DFT results

With PET-MAD-S 1.6 (machine-learned potential), we obtain for 4H-ZnS [P63mc] (started as P63mc (form 2)) a heat of formation of -1.02 eV atom⁻¹. When ZnS (phase not stated) is measured, the formation enthalpy is -205.98 kJ/mol (298.15 K).
Calculations on HfS₂ [#225] with GGA-PBEsol (remark: doubtful: it includes the strain energy of another functional's geometry) yield a heat of formation of -1.36 eV atom⁻¹.
Calculations on Ca₂Pb₃Si₃ [#115] with PBE+SOC (remark: doubtful: it includes the strain energy of another functional's geometry) yield a heat of formation of 0.02 eV atom⁻¹.
With PBE+D3(BJ), we obtain for ordered GaSe₀.₅S₀.₅ [#187] a heat of formation of -0.63 eV atom⁻¹.
With PBE+D3(BJ), we obtain for CuSnO2 [P4mm] a heat of formation of -0.82 eV atom⁻¹.
With MACE-MPA-0 (machine-learned potential), we obtain for TaVCN [#25] a heat of formation of -0.60 eV atom⁻¹.
With r2SCAN+rVV10, we obtain for Ba₄Zr₃TaO₁₂ [#229] (remark: doubtful: it includes the strain energy of another functional's geometry) a heat of formation of -3.56 eV atom⁻¹.
Calculations on PbZnSSe [#160] with GGA-PBEsol yield a heat of formation of -0.45 eV atom⁻¹.
With GGA-PBEsol, we obtain for CsCl-type TiAl a heat of formation of -0.27 eV atom⁻¹. In the lab, TiAl (P4/mmm) shows a formation enthalpy of -17.4 kcal/mol, or -0.377 eV/atom (298 K).
Calculations on MgAl2ZrO6 [Imm2] with DFT-LDA (remark: doubtful: it includes the strain energy of another functional's geometry) yield a heat of formation of -3.48 eV atom⁻¹.
With GGA-PBE, we obtain for Sr₂MnCrO₆ [#123] a heat of formation of -2.32 eV atom⁻¹.
With PET-OMat-S (machine-learned potential), we obtain for CuAuZn₂Ge₂ [#160] a heat of formation of -0.04 eV atom⁻¹.